compound, symmetry, functional, result
SrScGe, "P4/nmm, no. 129", r2SCAN, Sc quadrupolar coupling magnitude 5.03 MHz; highest Sc NQR frequency 1.08 MHz; zz component of the Ge electric-field-gradient tensor in its principal axis system 2.91 ×10²¹ V/m²; asymmetry parameter η of the Ge EFG tensor 0.00; Ge quadrupolar coupling magnitude 13.8 MHz; highest Ge NQR frequency 2.29 MHz
Nb2Mn3Pd, "Ama2, no. 40", r2SCAN, Pd quadrupolar coupling magnitude 41.6 MHz; highest Pd NQR frequency 12.5 MHz
Sc2Cu6Zn, "P-3m1, no. 164", r2SCAN, Cu quadrupolar coupling magnitude 12.3 MHz; highest Cu NQR frequency 6.39 MHz; zz component of the Zn electric-field-gradient tensor in its principal axis system -0.79 ×10²¹ V/m²; asymmetry parameter η of the Zn EFG tensor 0.00; Zn quadrupolar coupling magnitude 2.32 MHz; highest Zn NQR frequency 0.697 MHz
MgNbNi2Sn2, R3m, r2SCAN, Nb quadrupolar coupling magnitude 19.1 MHz; highest Nb NQR frequency 3.18 MHz
ReOF3, P42/mnm, r²SCAN+rVV10, O quadrupolar coupling magnitude 1.18 MHz; highest O NQR frequency 0.349 MHz
BaPo(BO3)2, "R-3, no. 148", r2SCAN, O quadrupolar coupling magnitude 4.26 MHz; highest O NQR frequency 1.14 MHz
Mg2GaVN4, Pmn21, r2SCAN, Ga quadrupolar coupling magnitude 7.98 MHz; highest Ga NQR frequency 4.22 MHz; zz component of the V electric-field-gradient tensor in its principal axis system 3.03 ×10²¹ V/m²; asymmetry parameter η of the V EFG tensor 0.63; V quadrupolar coupling magnitude 3.82 MHz; highest V NQR frequency 0.783 MHz
InTiPSe5, C2/m, r²SCAN+rVV10, Ti quadrupolar coupling magnitude 11.1 MHz; highest Ti NQR frequency 2.38 MHz; zz component of the P electric-field-gradient tensor in its principal axis system -2.03 ×10²¹ V/m²; asymmetry parameter η of the P EFG tensor 0.56